At the HSE level, a (100) slab of IrGeSe (space group #4) (11.2 Å thick film) shows a conduction band minimum below the vacuum level of 4.91 eV.
According to DFT-LDA, a 2D slab of Ge2PtS2Te2 (space group #12) (1 ML) has a conduction band minimum below the vacuum level of 4.96 eV.
At the r²SCAN level, the (10-10) surface of Cd2ZnS3 (space group P63mc) (10.4 Å film) shows a conduction band minimum below the vacuum level of 4.13 eV.
At the GGA-PBEsol level, a (11-20) slab of Ga2InBAs4 (space group #160) (3.9 Å thick film) shows a conduction band minimum below the vacuum level of 3.77 eV.
According to GGA-PBEsol, the (100) surface of Cd2Zn3Se5 (space group I-4m2) (6.1 Å film) has a conduction band minimum below the vacuum level of 3.98 eV.
At the HSE level, a (110) slab of HfCu2Se2Te (space group #12) (11.5 Å thick film) shows a conduction band minimum below the vacuum level of 4.25 eV.
According to HSE, a 2D slab of PtSn4S3Se7 (space group #8) (1 ML) (remark: doubtful) has a conduction band minimum below the vacuum level of 4.85 eV.
According to GGA-PBEsol, a (11-20) slab of AuAgCa2As2 (space group #187) (4.4 Å thick film) has a conduction band minimum below the vacuum level of 3.55 eV.